Simulation summary

The 193Ir Mössbauer resonance in IrLa4PTe2 in P2/m was studied in r²SCAN+rVV10, where its Ir quadrupole splitting equals 5.71 mm/s, its EFG Vzz (Ir) equals 36.9 ×10²¹ V/m² and its EFG asymmetry parameter η at the Ir site equals 0.15.

The 193Ir Mössbauer resonance in IrSc3Zn2 in Cmmm was studied in r²SCAN, where its Ir quadrupole splitting equals 1.21 mm/s, its EFG Vzz (Ir) equals 7.16 ×10²¹ V/m² and its EFG asymmetry parameter η at the Ir site equals 0.77.

Within r²SCAN, the 197Au Mössbauer resonance in AuBa2In3Sn4 in P-4m2 is found to have an Au quadrupole splitting of -0.56 mm/s, an EFG Vzz (Au) of -5.28 ×10²¹ V/m² and an EFG asymmetry parameter η at the Au site of 0.00.

The 197Au Mössbauer resonance in AuNiPd14 in Amm2 was studied in r²SCAN, where its Au quadrupole splitting equals 0.58 mm/s, its EFG Vzz (Au) equals 5.15 ×10²¹ V/m² and its EFG asymmetry parameter η at the Au site equals 0.61.

The 197Au Mössbauer resonance in AuS3SnY in Pnma was studied in r²SCAN, where its Au quadrupole splitting equals -4.66 mm/s, its EFG Vzz (Au) equals -43.9 ×10²¹ V/m² and its EFG asymmetry parameter η at the Au site equals 0.08.

Within r²SCAN, the 197Au Mössbauer spectrum of Y4Rh3Au in P4/mmm is found to have an Au quadrupole splitting of 0.20 mm/s, an EFG Vzz (Au) of 1.90 ×10²¹ V/m² and an EFG asymmetry parameter η at the Au site of 0.00.

Within r²SCAN, the 197Au Mössbauer spectrum of Pt3Cu4Au in I4/mmm is found to have an Au quadrupole splitting of 1.52 mm/s, an EFG Vzz (Au) of 14.3 ×10²¹ V/m² and an EFG asymmetry parameter η at the Au site of 0.00.

Within r²SCAN, the 197Au Mössbauer resonance in Au2HfMg in P4/mmm is found to have an Au quadrupole splitting of -0.40 mm/s, an EFG Vzz (Au) of -3.74 ×10²¹ V/m² and an EFG asymmetry parameter η at the Au site of 0.00.

Within r²SCAN, the 197Au Mössbauer resonance in AuCa2NNi in P4/mmm is found to have an Au quadrupole splitting of -1.11 mm/s, an EFG Vzz (Au) of -10.5 ×10²¹ V/m² and an EFG asymmetry parameter η at the Au site of 0.00.

The 193Ir Mössbauer resonance in Fe2IrPt in I4/mmm was studied in r²SCAN, where its Ir quadrupole splitting equals 0.86 mm/s, its EFG Vzz (Ir) equals 5.58 ×10²¹ V/m² and its EFG asymmetry parameter η at the Ir site equals 0.00.

Within r²SCAN, the 197Au Mössbauer spectrum of AuSn4SeS2 in P2/m is found to have an Au quadrupole splitting of -1.66 mm/s, an EFG Vzz (Au) of -15.0 ×10²¹ V/m² and an EFG asymmetry parameter η at the Au site of 0.51.

Within r²SCAN, the 197Au Mössbauer resonance in AuCrO8S2 in C2/m is found to have an Au quadrupole splitting of -2.55 mm/s, an EFG Vzz (Au) of -24.0 ×10²¹ V/m² and an EFG asymmetry parameter η at the Au site of 0.12.

The 193Ir Mössbauer resonance in AuIrTiZn in P4mm was studied in r²SCAN, where its Ir quadrupole splitting equals 0.25 mm/s, its EFG Vzz (Ir) equals 1.63 ×10²¹ V/m² and its EFG asymmetry parameter η at the Ir site equals 0.00.

The 197Au Mössbauer resonance in Au2Mg3Zn4 in C2/m was studied in r²SCAN, where its Au quadrupole splitting equals 1.45 mm/s, its EFG Vzz (Au) equals 13.7 ×10²¹ V/m² and its EFG asymmetry parameter η at the Au site equals 0.12.

Within r²SCAN, the 197Au Mössbauer resonance in AuSc3Si3 in C2/m is found to have an Au quadrupole splitting of 1.67 mm/s, an EFG Vzz (Au) of 15.6 ×10²¹ V/m² and an EFG asymmetry parameter η at the Au site of 0.26.

Within r²SCAN, the 197Au Mössbauer resonance in Au2La3 in C2/m is found to have an Au quadrupole splitting of 3.25 mm/s, an EFG Vzz (Au) of 29.4 ×10²¹ V/m² and an EFG asymmetry parameter η at the Au site of 0.50.

The 197Au Mössbauer resonance in AlAu4Cu2 in I4/mmm was studied in r²SCAN, where its Au quadrupole splitting equals 1.66 mm/s, its EFG Vzz (Au) equals 14.7 ×10²¹ V/m² and its EFG asymmetry parameter η at the Au site equals 0.60.

Within r²SCAN, the 193Ir Mössbauer spectrum of Sc3CoIr2Sn3 in P-62m is found to have an Ir quadrupole splitting of 4.84 mm/s, an EFG Vzz (Ir) of 31.4 ×10²¹ V/m² and an EFG asymmetry parameter η at the Ir site of 0.00.

The 197Au Mössbauer resonance in Au2Ba2In in P4/mbm was studied in r²SCAN, where its Au quadrupole splitting equals 2.87 mm/s, its EFG Vzz (Au) equals 26.4 ×10²¹ V/m² and its EFG asymmetry parameter η at the Au site equals 0.39.

The 193Ir Mössbauer resonance in IrNiSi2 in Pmm2 was studied in r²SCAN, where its Ir quadrupole splitting equals -2.30 mm/s, its EFG Vzz (Ir) equals -13.5 ×10²¹ V/m² and its EFG asymmetry parameter η at the Ir site equals 0.81.

Within r²SCAN, the 193Ir Mössbauer resonance in IrPdSi4Y2 in Amm2 is found to have an Ir quadrupole splitting of -0.53 mm/s, an EFG Vzz (Ir) of -3.39 ×10²¹ V/m² and an EFG asymmetry parameter η at the Ir site of 0.32.

Within r²SCAN, the 197Au Mössbauer resonance in AuPdS2 in R-3m is found to have an Au quadrupole splitting of -4.71 mm/s, an EFG Vzz (Au) of -44.4 ×10²¹ V/m² and an EFG asymmetry parameter η at the Au site of 0.00.

The 197Au Mössbauer spectrum of Sr2Au6Zn3 in R-3c was studied in r²SCAN, where its Au quadrupole splitting equals 2.22 mm/s, its EFG Vzz (Au) equals 19.3 ×10²¹ V/m² and its EFG asymmetry parameter η at the Au site equals 0.72.

The 197Au Mössbauer resonance in Au4Lu in I4/m was studied in r²SCAN, where its Au quadrupole splitting equals -0.88 mm/s, its EFG Vzz (Au) equals -7.66 ×10²¹ V/m² and its EFG asymmetry parameter η at the Au site equals 0.69.

Within r²SCAN, the 193Ir Mössbauer resonance in GaIr2MgSr2 in Ibam is found to have an Ir quadrupole splitting of -0.79 mm/s, an EFG Vzz (Ir) of -4.49 ×10²¹ V/m² and an EFG asymmetry parameter η at the Ir site of 0.96.

Within r²SCAN, the 193Ir Mössbauer spectrum of Ir2HfGa in I4/mmm is found to have an Ir quadrupole splitting of 2.08 mm/s, an EFG Vzz (Ir) of 13.5 ×10²¹ V/m² and an EFG asymmetry parameter η at the Ir site of 0.00.

Within r²SCAN, the 193Ir Mössbauer resonance in B2IrW2 in Immm is found to have an Ir quadrupole splitting of 0.51 mm/s, an EFG Vzz (Ir) of 3.14 ×10²¹ V/m² and an EFG asymmetry parameter η at the Ir site of 0.53.

The 197Au Mössbauer spectrum of La3Ru2Au in P4/mmm was studied in r²SCAN, where its Au quadrupole splitting equals 0.22 mm/s, its EFG Vzz (Au) equals 2.08 ×10²¹ V/m² and its EFG asymmetry parameter η at the Au site equals 0.00.

The 197Au Mössbauer spectrum of MnAu6Zn12 in R-3 was studied in r²SCAN, where its Au quadrupole splitting equals 1.65 mm/s, its EFG Vzz (Au) equals 14.8 ×10²¹ V/m² and its EFG asymmetry parameter η at the Au site equals 0.54.

Within r²SCAN, the 197Au Mössbauer spectrum of Mg6AuIn2 in P-62m is found to have an Au quadrupole splitting of 1.86 mm/s, an EFG Vzz (Au) of 17.5 ×10²¹ V/m² and an EFG asymmetry parameter η at the Au site of 0.00.

Within r²SCAN, the 193Ir Mössbauer resonance in Cu2In2IrPtTi2 in P-4m2 is found to have an Ir quadrupole splitting of 0.17 mm/s, an EFG Vzz (Ir) of 1.09 ×10²¹ V/m² and an EFG asymmetry parameter η at the Ir site of 0.00.

The 197Au Mössbauer resonance in As3AuCa2Pd4 in P-4m2 was studied in r²SCAN, where its Au quadrupole splitting equals 0.46 mm/s, its EFG Vzz (Au) equals 4.37 ×10²¹ V/m² and its EFG asymmetry parameter η at the Au site equals 0.00.